| formula | space group | case | functional | remark | defect formation energy [eV] |
|---|---|---|---|---|---|
| TiIrCuAl₆ | P4mm | neutral aluminum-site vacancy (next to 6 Al, 2 Cu and 2 Ir), 36-atom cell, μi = μi(pure element) | BLYP | doubtful: it includes the strain energy of another functional's geometry | 0.56 |
| Ti2MnTe6 | P-3m1 | neutral Mn-on-Ti antisite, 36-atom cell, from the pure elements | PET-OMat-S (machine-learned potential) | doubtful: it includes the strain energy of another functional's geometry | 1.69 |
| Ta₇NbN₄ | P3m1 | neutral niobium-site vacancy, 48-atom cell, μi = μi(pure element) | BEEF-vdW | doubtful: it includes the strain energy of another functional's geometry | 2.54 |
| Y₃Ru₂Ni | P4/mmm | neutral ruthenium-site vacancy, 24-atom cell, μi = μi(pure element) | r2SCAN | - | 0.61 |